Relaxed structures from a DFT study of interstitial F at the Si core of the 90° Shockley partial in SiC (F-43m)

They can include metastable forms and reference structures, such as a clean host or a free molecule. Learned potentials proposed many of the starting structures, and made any amorphous part.

The defect in the dipole's cell (C288FSi288, net moment 1 μB), relaxed in r2SCAN:
577
Lattice="15.0888 -15.1411 0.0158 16.9147 15.1411 -0.0209 0 0 12.3218" pbc="T T T"
Si 17.447 -12.28 0.017
C 12.052 -10.412 0.012
C 17.391 -10.396 0.011
Si 13.834 -9.775 0.011
Si 19.145 -9.743 0.008
C 8.444 -7.875 0.017
C 13.824 -7.881 0.008
C 19.137 -7.871 0.006
Si 15.609 -7.253 0.007
Si 20.908 -7.26 0.004
Si 10.243 -7.236 0.007
C 15.648 -5.363 0.006
C 20.929 -5.387 0.007
Si 22.701 -4.791 0.023
Si 6.599 -4.688 0.009
Si 12.097 -4.715 0.004
Si 17.436 -4.734 0.004
C 22.754 -2.905 0.024
C 27.841 -2.918 0.007
C 6.519 -2.794 0.004
C 12.211 -2.829 0.004
C 17.546 -2.846 0
Si 2.865 -2.198 0.012
Si 14.049 -2.195 0.004
C 2.59 -0.31 0.042
C 14.335 -0.315 0.012
Si 0.79 0.323 0.007
Si 16.119 0.323 -0.003
Si 10.877 0.507 0.019
C 16.294 2.212 0
C 27.264 2.16 0.006
Si 18.091 2.844 -0.005
Si 29.038 2.833 -0.005
Si 12.836 2.895 -0.001
C 18.161 4.735 0.001
C 23.552 4.686 0.029
C 12.874 4.764 0.004
Si 25.352 5.337 0.005
Si 9.349 5.386 -0.008
Si 14.635 5.377 0.002
Si 19.955 5.357 0.005
C 9.341 7.24 0
C 14.638 7.255 0.006
C 19.969 7.256 0.002
Si 11.105 7.849 0.021
Si 16.401 7.887 0
Si 21.757 7.892 0.007
C 11.081 9.712 0.048
C 16.361 9.775 -0.004
C 21.73 9.795 -0.004
Si 12.825 10.353 0.006
Si 18.124 10.409 -0.008
C 18.023 12.298 -0.016
Si 14.464 12.907 -0.018
Si 23.546 2.759 0.065
Si 24.522 -2.326 0.17
C 25.055 -0.502 0.605
C 26.586 -0.494 1.316
Si 8.777 0.51 1.268
C 13.046 -12.934 1.547
C 20.031 -10.368 1.536
C 11.131 -7.883 1.55
C 16.492 -7.884 1.547
C 21.777 -7.885 1.543
Si 12.931 -7.252 1.55
Si 18.263 -7.252 1.547
C 12.971 -5.352 1.55
C 18.296 -5.371 1.544
C 7.549 -5.291 1.548
Si 20.07 -4.757 1.547
Si 9.37 -4.66 1.517
Si 14.777 -4.729 1.547
C 20.155 -2.873 1.54
C 14.89 -2.839 1.548
C 9.411 -2.736 1.468
Si 16.707 -2.205 1.54
Si 11.34 -2.148 1.518
C 22.178 -0.383 1.489
C 11.718 -0.292 1.538
C 16.957 -0.32 1.529
Si 13.487 0.328 1.537
Si 18.775 0.31 1.5
Si 30.162 0.313 1.511
C 3.257 2.231 1.534
C 13.654 2.218 1.539
C 18.971 2.199 1.529
C 8.445 2.329 1.495
Si 15.432 2.847 1.539
Si 20.802 2.806 1.534
Si 4.982 2.904 1.524
Si 10.209 2.936 1.527
C 15.5 4.736 1.542
C 20.851 4.711 1.543
C 26.243 4.671 1.54
C 10.222 4.789 1.542
Si 6.699 5.4 1.518
Si 11.992 5.376 1.544
Si 17.279 5.368 1.54
C 17.292 7.259 1.541
C 22.668 7.257 1.55
Si 13.748 7.87 1.547
Si 19.072 7.892 1.54
C 13.711 9.747 1.549
C 19.039 9.789 1.536
Si 15.459 10.394 1.536
Si 20.818 10.434 1.535
C 15.364 12.28 1.523
Si 17.101 12.93 1.523
C 16.873 14.821 1.519
Si 14.806 -12.293 1.552
C 14.735 -10.404 1.55
Si 11.13 -9.8 1.553
Si 16.503 -9.769 1.55
Si 23.548 -7.297 1.554
Si 7.545 -7.225 1.56
C 23.543 -5.449 1.561
Si 25.291 -4.841 1.626
C 3.819 -2.81 1.555
Si 21.928 -2.275 1.554
Si 26.962 -2.33 1.555
Si 5.604 -2.136 1.566
C 5.324 -0.249 1.599
Si 3.472 0.346 1.564
Si 26.266 2.731 1.552
Si 22.657 5.332 1.567
C 11.99 7.24 1.557
C 25.262 -2.997 1.714
C 24.386 2.109 1.656
Si 23.923 0.232 1.869
Si 8.601 -2.107 3.042
C 9.095 -0.282 2.954
C 29.264 -0.337 3.007
Si 21.349 0.268 3.019
Si 27.393 0.265 2.962
Si 7.578 2.951 3.039
C 15.709 -12.925 3.089
Si 17.459 -12.285 3.093
C 12.048 -10.419 3.09
C 17.393 -10.402 3.089
Si 13.831 -9.78 3.088
Si 19.149 -9.761 3.086
C 8.443 -7.878 3.097
C 13.824 -7.886 3.087
C 19.133 -7.89 3.086
Si 15.609 -7.255 3.086
Si 20.897 -7.278 3.086
Si 10.238 -7.227 3.088
C 15.65 -5.367 3.084
C 20.906 -5.421 3.088
C 10.259 -5.3 3.078
Si 22.671 -4.849 3.094
Si 12.084 -4.7 3.086
Si 17.436 -4.737 3.084
Si 6.65 -4.632 3.094
C 22.679 -3.023 3.09
C 17.544 -2.851 3.079
C 27.843 -2.906 3.102
C 12.167 -2.801 3.091
C 6.64 -2.663 3.092
Si 2.858 -2.197 3.087
Si 14.028 -2.19 3.085
Si 19.333 -2.226 3.077
C 2.611 -0.306 3.082
C 14.292 -0.307 3.095
C 19.56 -0.338 3.055
Si 0.809 0.324 3.067
Si 10.873 0.346 3.079
Si 16.109 0.323 3.077
C 11.02 2.234 3.065
C 16.293 2.211 3.075
C 21.665 2.157 3.096
C 27.239 2.165 3.064
C 5.823 2.349 3.076
Si 18.094 2.84 3.072
Si 29.026 2.822 3.06
Si 12.796 2.851 3.075
C 12.85 4.732 3.084
C 18.164 4.735 3.078
C 23.548 4.685 3.128
C 7.58 4.802 3.057
Si 25.352 5.333 3.087
Si 9.346 5.395 3.078
Si 14.622 5.361 3.082
Si 19.96 5.359 3.082
C 9.339 7.248 3.085
C 14.629 7.243 3.085
C 19.978 7.266 3.08
Si 11.108 7.843 3.103
Si 16.396 7.881 3.081
Si 21.772 7.908 3.085
C 11.089 9.696 3.13
C 16.357 9.769 3.076
C 21.76 9.833 3.076
Si 12.824 10.355 3.094
Si 18.12 10.406 3.073
C 18.018 12.296 3.063
Si 14.457 12.915 3.055
Si 6.013 0.499 3.215
Si 23.535 2.759 3.185
Si 24.358 -2.35 3.267
C 23.848 -0.515 3.731
Si 8.101 0.504 4.304
C 22.312 -0.504 4.404
C 26.73 -0.381 4.548
C 13.029 -12.937 4.621
Si 14.798 -12.298 4.625
C 14.73 -10.408 4.628
C 20.028 -10.366 4.637
Si 11.148 -9.777 4.631
Si 16.5 -9.772 4.627
C 11.141 -7.87 4.626
C 16.489 -7.887 4.627
C 21.779 -7.886 4.629
Si 18.26 -7.256 4.625
Si 23.548 -7.289 4.641
Si 7.544 -7.226 4.638
Si 12.936 -7.246 4.625
C 12.975 -5.35 4.621
C 18.291 -5.378 4.625
C 23.545 -5.434 4.647
C 7.548 -5.294 4.635
Si 20.064 -4.771 4.626
Si 9.366 -4.659 4.631
Si 14.78 -4.728 4.622
C 20.141 -2.897 4.621
C 3.798 -2.83 4.622
C 14.894 -2.841 4.617
C 9.402 -2.731 4.637
Si 21.911 -2.331 4.612
Si 26.956 -2.274 4.632
Si 11.304 -2.151 4.649
Si 16.707 -2.205 4.617
Si 5.567 -2.143 4.627
C 16.952 -0.32 4.61
Si 3.403 0.336 4.637
Si 13.452 0.339 4.639
Si 18.753 0.314 4.597
Si 30.135 0.309 4.564
C 3.248 2.23 4.623
C 13.647 2.221 4.619
C 18.958 2.204 4.614
C 8.44 2.315 4.572
Si 15.432 2.846 4.615
Si 20.782 2.82 4.62
Si 26.337 2.81 4.637
Si 4.976 2.908 4.626
Si 10.201 2.895 4.606
C 15.498 4.734 4.621
C 20.844 4.721 4.627
C 26.279 4.715 4.622
C 10.218 4.762 4.613
Si 22.65 5.344 4.649
Si 6.701 5.394 4.608
Si 11.986 5.366 4.628
Si 17.278 5.364 4.619
C 11.987 7.231 4.639
C 17.29 7.255 4.62
C 22.665 7.263 4.63
Si 13.747 7.864 4.627
Si 19.07 7.886 4.62
C 13.713 9.738 4.628
C 19.033 9.78 4.613
Si 15.457 10.393 4.615
Si 20.811 10.422 4.614
C 15.36 12.283 4.601
Si 17.097 12.93 4.598
C 16.862 14.822 4.572
Si 25.3 -4.83 4.684
C 25.277 -2.978 4.74
C 5.151 -0.28 4.676
C 11.597 -0.269 4.68
C 24.558 2.143 4.741
Si 24.987 0.258 4.954
C 7.812 -0.278 6.038
Si 21.521 0.259 6.046
Si 8.316 -2.132 6.117
C 14.33 -0.314 6.146
C 19.646 -0.339 6.098
C 29.352 -0.34 6.124
Si 0.772 0.321 6.147
Si 16.118 0.323 6.142
Si 27.561 0.264 6.081
C 21.696 2.159 6.137
Si 7.597 2.918 6.129
C 7.581 4.776 6.143
C 18.015 12.293 6.143
Si 14.463 12.906 6.142
C 15.694 -12.926 6.166
Si 17.441 -12.28 6.166
C 12.052 -10.412 6.172
C 17.388 -10.395 6.168
Si 13.834 -9.776 6.17
Si 19.143 -9.743 6.165
C 8.444 -7.875 6.179
C 13.824 -7.882 6.168
C 19.136 -7.872 6.167
Si 15.609 -7.253 6.167
Si 20.908 -7.262 6.169
Si 10.243 -7.235 6.168
C 15.649 -5.363 6.165
C 20.929 -5.388 6.171
C 10.275 -5.323 6.157
Si 22.701 -4.792 6.185
Si 6.597 -4.69 6.174
Si 12.096 -4.712 6.161
Si 17.436 -4.734 6.163
C 22.754 -2.905 6.185
C 27.84 -2.919 6.168
C 6.513 -2.797 6.168
C 12.207 -2.823 6.155
C 17.546 -2.846 6.158
Si 2.854 -2.201 6.165
Si 14.048 -2.195 6.157
Si 19.344 -2.222 6.151
C 2.556 -0.316 6.157
Si 6.02 0.364 6.183
C 16.293 2.212 6.155
C 27.264 2.159 6.166
C 5.871 2.257 6.155
C 11.084 2.344 6.157
Si 18.091 2.843 6.153
Si 23.546 2.759 6.226
Si 29.037 2.832 6.154
Si 12.836 2.897 6.16
C 18.16 4.734 6.16
C 23.552 4.686 6.189
C 12.872 4.763 6.168
Si 25.352 5.336 6.166
Si 9.347 5.378 6.155
Si 14.634 5.376 6.164
Si 19.955 5.356 6.165
C 9.34 7.234 6.162
C 14.636 7.253 6.167
C 19.968 7.255 6.163
Si 11.104 7.846 6.182
Si 16.399 7.885 6.161
Si 21.756 7.89 6.168
C 11.08 9.71 6.209
C 16.357 9.772 6.156
C 21.727 9.792 6.158
Si 12.824 10.352 6.166
Si 18.12 10.405 6.153
Si 24.522 -2.327 6.331
Si 10.941 0.496 6.29
C 25.055 -0.502 6.767
Si 8.874 0.484 7.388
C 26.587 -0.495 7.477
C 9.422 -2.723 7.619
C 22.176 -0.383 7.65
C 13.044 -12.934 7.707
Si 14.803 -12.293 7.709
C 14.734 -10.405 7.71
C 20.023 -10.368 7.697
Si 11.13 -9.799 7.714
Si 16.501 -9.769 7.709
C 11.131 -7.882 7.71
C 16.491 -7.884 7.708
C 21.777 -7.897 7.707
Si 12.932 -7.251 7.709
Si 18.261 -7.251 7.707
Si 23.546 -7.301 7.714
Si 7.547 -7.223 7.721
C 23.541 -5.452 7.721
C 12.972 -5.352 7.706
C 18.294 -5.37 7.705
C 7.551 -5.289 7.709
Si 20.069 -4.757 7.708
Si 9.371 -4.653 7.675
Si 14.778 -4.728 7.705
C 20.154 -2.872 7.7
C 3.801 -2.823 7.715
C 14.893 -2.836 7.702
Si 21.927 -2.274 7.715
Si 26.962 -2.331 7.716
Si 16.709 -2.203 7.696
Si 5.579 -2.15 7.724
Si 11.362 -2.143 7.683
C 5.176 -0.268 7.705
C 11.83 -0.298 7.713
C 16.963 -0.317 7.677
Si 3.377 0.338 7.675
Si 13.557 0.332 7.701
Si 18.779 0.311 7.655
Si 30.16 0.312 7.671
C 3.237 2.231 7.688
C 13.671 2.224 7.699
C 18.973 2.201 7.687
C 8.468 2.292 7.654
Si 26.267 2.731 7.713
Si 20.803 2.806 7.693
Si 4.964 2.912 7.67
Si 10.218 2.935 7.698
Si 15.444 2.852 7.699
C 15.505 4.739 7.702
C 20.852 4.712 7.703
C 26.244 4.671 7.701
C 10.225 4.786 7.705
Si 22.658 5.333 7.728
Si 6.699 5.382 7.683
Si 11.994 5.376 7.708
Si 17.282 5.369 7.701
C 11.989 7.239 7.719
C 17.292 7.259 7.702
C 22.67 7.258 7.71
Si 13.747 7.87 7.709
Si 19.07 7.89 7.701
C 13.71 9.747 7.71
C 19.033 9.784 7.696
Si 15.458 10.393 7.697
Si 20.811 10.426 7.696
C 15.362 12.279 7.684
Si 17.097 12.929 7.682
C 16.87 14.822 7.675
Si 25.29 -4.843 7.786
C 24.386 2.109 7.817
C 25.262 -2.999 7.875
Si 23.922 0.232 8.03
C 9.299 -0.295 9.137
Si 27.395 0.265 9.124
C 17.389 -10.401 9.25
Si 13.832 -9.78 9.25
Si 19.144 -9.76 9.247
C 13.824 -7.886 9.248
C 19.131 -7.89 9.247
Si 15.608 -7.254 9.247
Si 20.896 -7.281 9.246
Si 10.239 -7.224 9.248
C 15.649 -5.365 9.245
C 20.905 -5.422 9.248
C 10.261 -5.295 9.238
Si 12.089 -4.702 9.245
Si 17.435 -4.734 9.244
C 12.185 -2.808 9.246
C 17.542 -2.847 9.24
C 6.645 -2.658 9.247
Si 2.851 -2.2 9.249
Si 14.046 -2.185 9.245
Si 19.332 -2.224 9.238
Si 8.659 -2.08 9.21
C 2.592 -0.303 9.247
C 19.558 -0.335 9.216
C 29.269 -0.336 9.171
Si 0.794 0.324 9.232
Si 11.019 0.338 9.244
Si 16.14 0.325 9.237
Si 21.348 0.269 9.179
C 11.054 2.239 9.231
C 16.305 2.215 9.236
C 27.239 2.165 9.226
C 5.792 2.332 9.232
Si 18.101 2.843 9.233
Si 29.026 2.822 9.222
Si 7.587 2.879 9.201
Si 12.82 2.86 9.24
C 12.86 4.739 9.246
C 18.168 4.737 9.239
C 7.575 4.754 9.219
Si 25.353 5.334 9.248
Si 9.339 5.385 9.238
Si 14.629 5.365 9.243
Si 19.963 5.361 9.243
C 9.333 7.241 9.245
C 14.632 7.246 9.246
C 19.98 7.267 9.241
Si 16.398 7.883 9.242
Si 21.773 7.91 9.246
C 16.356 9.77 9.238
C 21.76 9.833 9.236
Si 18.119 10.405 9.234
C 18.013 12.296 9.225
Si 14.458 12.915 9.217
C 15.701 -12.925 9.25
Si 17.447 -12.282 9.253
C 12.048 -10.419 9.251
C 8.444 -7.877 9.258
Si 22.67 -4.85 9.254
Si 6.652 -4.623 9.252
C 22.678 -3.023 9.251
C 27.843 -2.906 9.263
C 14.352 -0.305 9.254
Si 5.655 0.517 9.273
C 21.665 2.158 9.257
Si 23.536 2.76 9.346
C 23.549 4.686 9.29
Si 11.105 7.84 9.264
C 11.087 9.694 9.291
Si 12.823 10.354 9.256
Si 24.357 -2.351 9.428
F 7.168 0.086 9.392
C 23.847 -0.515 9.891
C 22.31 -0.504 10.565
C 26.731 -0.381 10.709
Si 30.14 0.31 10.732
C 8.46 2.318 10.75
C 16.872 14.825 10.747
C 13.03 -12.937 10.784
Si 14.799 -12.298 10.79
C 14.731 -10.408 10.791
C 20.025 -10.364 10.796
Si 11.149 -9.777 10.792
Si 16.499 -9.772 10.791
C 11.141 -7.869 10.787
C 16.488 -7.887 10.789
C 21.779 -7.891 10.785
Si 18.259 -7.255 10.787
Si 23.547 -7.29 10.801
Si 7.546 -7.223 10.798
Si 12.937 -7.246 10.787
C 12.976 -5.351 10.783
C 18.289 -5.377 10.786
C 23.544 -5.435 10.807
C 7.552 -5.289 10.794
Si 20.063 -4.77 10.785
Si 25.3 -4.831 10.845
Si 9.373 -4.655 10.795
Si 14.78 -4.727 10.785
C 20.14 -2.896 10.782
C 3.8 -2.826 10.783
C 14.896 -2.839 10.783
C 9.425 -2.726 10.81
Si 21.91 -2.331 10.773
Si 26.956 -2.274 10.793
Si 16.709 -2.202 10.781
Si 5.572 -2.142 10.778
Si 11.348 -2.148 10.807
C 5.128 -0.266 10.835
C 11.739 -0.291 10.83
C 16.96 -0.317 10.782
Si 3.367 0.339 10.826
Si 13.517 0.332 10.804
Si 18.757 0.315 10.764
Si 8.779 0.501 10.815
C 3.238 2.233 10.787
C 13.665 2.221 10.784
C 18.961 2.206 10.778
Si 15.443 2.849 10.778
Si 20.783 2.821 10.782
Si 26.337 2.81 10.799
Si 4.966 2.916 10.795
Si 10.223 2.925 10.765
C 15.504 4.737 10.782
C 20.845 4.723 10.788
C 26.279 4.715 10.783
C 10.225 4.781 10.77
Si 22.651 5.346 10.81
Si 6.701 5.387 10.762
Si 11.994 5.374 10.787
Si 17.282 5.367 10.78
C 11.99 7.238 10.8
C 17.292 7.257 10.781
C 22.667 7.265 10.791
Si 13.749 7.868 10.788
Si 19.071 7.888 10.781
C 13.714 9.741 10.789
C 19.034 9.782 10.774
Si 15.459 10.396 10.777
Si 20.812 10.425 10.773
C 15.362 12.286 10.763
Si 17.1 12.931 10.763
C 25.276 -2.978 10.901
C 24.558 2.143 10.902
Si 24.987 0.259 11.115
C 7.807 -0.29 12.211
Si 21.521 0.259 12.21
Si 27.561 0.264 12.243
C 15.699 -12.925 12.333
C 10.276 -5.326 12.32
Si 19.344 -2.222 12.314
Si 8.323 -2.144 12.288
C 19.646 -0.339 12.264
C 29.352 -0.339 12.288
Si 6.05 0.377 12.319
C 21.696 2.158 12.299
C 5.874 2.265 12.308
C 11.083 2.356 12.314
Si 7.593 2.937 12.286
C 7.582 4.789 12.3
